Q: What does r2SCAN give for MgCaGe<sub>2</sub> [Pnma]?
A: The absolute value of eQV_zz/h at the magnesium nucleus is 3.13 MHz and the Mg NQR frequency ν<sub>NQR</sub> (highest line) is 0.865 MHz.